At the PBE0-D3(BJ) on r2SCAN+rVV10 geometries level, the reaction P-O + HBr → P-Br + H-O of one molecule with one P-O bond in borophosphosilicate glass with three B and two P to 14 Si (modelled as Si28B6P4O75) (at one 1.58 Å bond picked for a low transition state and for a low product, with the attacked P bonded to 4 O, and the leaving O to 1 P and 1 Si at an angle of 137° to the bond) (remark: the glass is a bond-switching model; the highest of 2 saddles; a higher saddle may lie on the way) shows a calculated gap of the cell at Γ (at the transition state) of 7.14 eV.